We ran ωB97M-V//ωB97X-D3(BJ) on the gas-phase dissociative electron attachment e⁻ + MoCl4(OMe) → MoCl3(OMe)⁻ + Cl (remark: not checked against measurements; far from the other functionals) and found that its thermodynamic threshold energy at 0 K is -0.25 eV.
We ran ωB97M-V//ωB97X-D3(BJ) on the gas-phase dissociative ionization e⁻ + tBuBr → CH3CBr(CH2)CH3 + H⁺ + 2 e⁻ (parent molecule: tert-butyl bromide) and found that its thermodynamic threshold energy at 0 K is 17.68 eV.
When the gas-phase dissociative electron attachment e⁻ + SiF2(OSiMe3) → SiF(OSiMe3)⁻ + F is calculated with ωB97M-V//ωB97X-D3(BJ) (remark: not checked against measurements), the thermodynamic threshold energy at 0 K is 4.37 eV.
We ran r2SCAN-D4//ωB97X-D3(BJ) on the electron-impact fragmentation of ZrOCl2 gas into the cation ZrOCl⁺ and the atomic anion Cl⁻ (remark: not checked against measurements) and found that its thermodynamic threshold energy at 0 K is 8.66 eV.
We ran ωB97M-V//ωB97X-D3(BJ) on the gas-phase dissociative electron attachment e⁻ + MeCp → C6H6⁻ (SMILES CC1=CC=C[C]1) + H (parent molecule: methylcyclopentadienyl radical) (remark: not checked against measurements) and found that its thermodynamic threshold energy at 0 K is 3.27 eV.
We ran CCSD(T)//ωB97X-D3(BJ) on the gas-phase dissociative electron attachment e⁻ + HfBr3 → HfBr2 + Br⁻ (remark: not checked against measurements) and found that its thermodynamic threshold energy at 0 K is 1.16 eV.
We ran r2SCAN-D4//ωB97X-D3(BJ) on the gas-phase dissociative electron attachment e⁻ + GaMe2Ph → GaMe2 + Ph⁻ (remark: not checked against measurements) and found that its thermodynamic threshold energy at 0 K is 2.61 eV.
When dissociative electron attachment to gas-phase ZnFCl yielding ZnCl⁻ + F is calculated with PBE0-D3(BJ)//ωB97X-D3(BJ) (remark: not checked against measurements), the thermodynamic threshold energy at 0 K is 2.93 eV.
We ran B2GP-PLYP-D3(BJ)//ωB97X-D3(BJ) on the gas-phase ion-pair formation e⁻ + GaBr2 → GaBr⁺ + Br⁻ + e⁻ (remark: not checked against measurements) and found that its thermodynamic threshold energy at 0 K is 7.87 eV.
When the gas-phase dissociative electron attachment e⁻ + ReO3(OMe) → ReO3 + OCH3⁻ is calculated with ωB97M-V//ωB97X-D3(BJ) (remark: not checked against measurements), the thermodynamic threshold energy at 0 K is 2.61 eV.
We ran r2SCAN-D4//ωB97X-D3(BJ) on dissociative electron attachment to gas-phase GaCl2(NC4H8) yielding GaCl(NC4H8)⁻ + Cl (ligand: pyrrolidino) (remark: not checked against measurements) and found that its thermodynamic threshold energy at 0 K is 2.01 eV.
We ran CCSD(T)//ωB97X-D3(BJ) on dissociative electron attachment to gas-phase SiClI2 yielding SiI2⁻ + Cl (remark: not checked against measurements) and found that its thermodynamic threshold energy at 0 K is 1.10 eV.
We ran r2SCAN-D4//ωB97X-D3(BJ) on dissociative electron attachment to gas-phase GeCl4 yielding GeCl3⁻ + Cl (remark: not checked against measurements) and found that its thermodynamic threshold energy at 0 K is -0.03 eV.
We ran B2GP-PLYP-D3(BJ)//ωB97X-D3(BJ) on the gas-phase ion-pair formation e⁻ + Cu(OEt) → Cu⁻ + OEt⁺ (rearranged) + e⁻ (remark: not checked against measurements) and found that its thermodynamic threshold energy at 0 K is 7.76 eV.
We ran PBE0-D3(BJ)//ωB97X-D3(BJ) on dissociative electron attachment to gas-phase SiOBr yielding SiO⁻ + Br (remark: not checked against measurements) and found that its thermodynamic threshold energy at 0 K is 1.21 eV.
We ran B2GP-PLYP-D3(BJ)//ωB97X-D3(BJ) on the electron-impact fragmentation of MoOBr4 gas into the cation MoBr4⁺ and the atomic anion O⁻ (remark: not checked against measurements) and found that its thermodynamic threshold energy at 0 K is 11.72 eV.